Calculated properties

SrTiO<sub>3</sub> in the amorphous state, reaction Ti-O + HF → Ti-F + H-O of one molecule with one Ti-O bond, product, at a typical 1.8 Å Ti–O bond, attacked Ti bonded to 4 O, leaving O to 1 Ti and 3 Sr at 109°, 114° and 124° to the bond
functional: r2SCAN+rVV10
remark: a learned potential made the glass; other bonds change too; the molecule falls apart with no barrier; the attacked bond doesn't fully break
Bader charge on the attacked Ti atom: 2.23 e
Bader effective charge of the departing O atom: -1.32 e
net Bader charge on the reacting molecule's F: -0.80 e
Bader effective charge of the H atom that undergoes transfer: 0.57 e